First-principles data

compound  symmetry  functional  cell volume per atom [Å3/atom]
monoclinic Bi2O5Sr2  P21/m, No. 11  r²SCAN  19.0